Crystal; Symmetry; Case; Method; Remark; HSE06 electron effective mass along the heaviest direction [mₑ]
La2O5Ti; Pnma; carriers: electrons; HSE; or more; 50